Computed values

At the MS-B86bl level, a neutral Cu-on-Ag antisite (Cu_{Ag}) (4-fold site) in La2Ag3CuAl4 (P-4m2, tetragonal) (periodic cell with 40 atoms) shows a density of states within about 0.4 eV of the Fermi level of 0.627 states/eV per atom.
According to PBEsol, a P-for-N substitution (P_{N}) in AgNCO (R-3, rhombohedral) (1 in every 6 substituted) (remark: doubtful) has a calculated widest gap near the Fermi level of 1.628 eV.
According to r²SCAN, an Ag-for-Mg substitution (Ag_{Mg}) (site 2 of 2) in Mg3V2O8 (magnesium orthovanadate) (Cmce, orthorhombic) (1 in every 6 substituted) has a lattice constant a of 6.049 Å, a lattice constant b of 11.54 Å, a lattice constant c of 8.449 Å, a mean distance from the doped site to its 6 nearest neighbours of 2.240 Å and a change in volume per atom of 3.117 %.
At the PET-MAD-S 1.6 (machine-learned potential) level, a vanadium-for-Nb substitution (site 3 of 6) in Nb14WPt (Cmmm, orthorhombic) (1 in every 28 substituted) shows a substitution energy of 0.20 eV.
At the r2SCAN+rVV10 level, the (010) facet of ScNb2B4 (Immm, orthorhombic) (film 8.4 angstroms in thickness) shows a calculated band gap of 0.00 eV.
According to r²SCAN, Pb substituting for Si in Zn2SnSiP4 (I-4) (1 in 5) has a substitution energy of 1.40 eV.
According to r²SCAN, the (100) facet of perovskite lanthanum yttriate (film 9.1 angstroms in thickness) has an electron affinity of 1.84 eV.
According to HSE06, ordered Mg0.2Zn0.8Se (I-4, tetragonal) has a calculated band gap of 2.58 eV.
According to r²SCAN, a Co-for-Sn substitution (Co_{Sn}) in NaCl-type tin(II) selenide (with 3.7% cobalt) (remark: doubtful: the moment doesn't fit the electron count, so bands are partly filled on this k-mesh) has a net spin moment of the cell of 2.5 μB and a largest spin moment on one atom of 2.238 μB.
According to PET-OMAD-S (machine-learned potential), LaGa2Si2 (P-3m1, trigonal) has an elastic constant C44 of 42.66 GPa, a Poisson's ratio (Hill average) of 0.333, a longitudinal speed of sound in a polycrystal of 4.482 km/s, a transverse speed of sound in a polycrystal of 2.243 km/s and an elastic Debye temperature of 271.4 K.
At the r²SCAN level, a neutral Se-on-S antisite (site 1 of 4) in MgZn5S4Se2 (P3m1) (36-atom cell, from the pure elements) shows a formation energy of 0.26 eV.
According to HSE06, TiPtAu7 (Imm2) has a density of states within about 0.4 eV of the Fermi level of 0.440 states/eV per atom and an energy of mixing from TiPt8 and TiAu8 in the I4/mmm structure of 7.459 meV/atom.